Simulation summary

formula	symmetry	theory	result
Cu2Mg6Sr	P4/mmm, No. 123	DFT (r2SCAN)	interband ε2 (3 eV) 3.9; interband ε2 (5 eV) 1.3
CoMg4La	Pmma, No. 51	DFT (r2SCAN)	interband ε2 (3 eV) 11; interband ε2 (5 eV) 3.7
Ga2AuMg5	Pbam, No. 55	DFT (r2SCAN)	interband ε2 (3 eV) 7.9; interband ε2 (5 eV) 2.0
PtMoV2	P4/mmm, No. 123	DFT (r2SCAN)	interband ε2 (3 eV) 22; interband ε2 (5 eV) 12
Pd3NiP2	Ibam, No. 72	DFT (r2SCAN)	interband ε2 (0.5 eV) 69; interband ε2 (0.75 eV) 36; interband ε2 (1 eV) 23; interband ε2 (1.25 eV) 20; interband ε2 (1.5 eV) 20; interband ε2 (2 eV) 12
GaVSc2C	P4/mmm, No. 123	DFT (r2SCAN)	interband ε2 (0.5 eV) 12; interband ε2 (0.75 eV) 14; interband ε2 (1 eV) 17; interband ε2 (1.25 eV) 23; interband ε2 (1.5 eV) 23; interband ε2 (2 eV) 19
Zn6Mn	Fm-3m, No. 225	DFT (r2SCAN)	interband ε2 (3 eV) 16; interband ε2 (5 eV) 5.5
AuNbS2	P63/mmc	DFT (r2SCAN)	interband ε2 (0.5 eV) 0.00; interband ε2 (0.75 eV) 1.0; interband ε2 (1 eV) 7.1; interband ε2 (1.25 eV) 9.5; interband ε2 (1.5 eV) 9.2; interband ε2 (2 eV) 12
ZnGa3Al4	Imm2	DFT (r2SCAN)	interband ε2 (0.5 eV) 158; interband ε2 (0.75 eV) 100; interband ε2 (1 eV) 105; interband ε2 (1.25 eV) 100; interband ε2 (1.5 eV) 59; interband ε2 (2 eV) 25
Sr2Pt3Al4Ge	P-4m2	DFT (r2SCAN)	interband ε2 (0.5 eV) 68; interband ε2 (0.75 eV) 37; interband ε2 (1 eV) 33; interband ε2 (1.25 eV) 30; interband ε2 (1.5 eV) 24; interband ε2 (2 eV) 19
Sc4SiAsTe2	P2/m	DFT (r2SCAN)	interband ε2 (0.5 eV) 0.60; interband ε2 (0.75 eV) 1.8; interband ε2 (1 eV) 4.5; interband ε2 (1.25 eV) 9.4; interband ε2 (1.5 eV) 12; interband ε2 (2 eV) 13
ordered Mg0.1875Zn0.8125	Amm2, No. 38	DFT (r2SCAN)	interband ε2 (0.5 eV) 225; interband ε2 (0.75 eV) 112; interband ε2 (1 eV) 55; interband ε2 (1.25 eV) 28; interband ε2 (1.5 eV) 15; interband ε2 (2 eV) 9.2
CaMg2Cu4	I4/mmm	DFT (r2SCAN)	interband ε2 (0.5 eV) 53; interband ε2 (0.75 eV) 51; interband ε2 (1 eV) 53; interband ε2 (1.25 eV) 39; interband ε2 (1.5 eV) 25; interband ε2 (2 eV) 9.1
Na3Zn4F12	Im-3	DFT (r2SCAN)	interband ε2 (3 eV) 0.02; interband ε2 (5 eV) 0.00
Sn2Pd9Hf	P4/mmm, No. 123	DFT (r2SCAN)	interband ε2 (3 eV) 14; interband ε2 (5 eV) 7.0
Sn5InCa2	Pbam, No. 55	DFT (r2SCAN)	interband ε2 (3 eV) 5.8; interband ε2 (5 eV) 5.1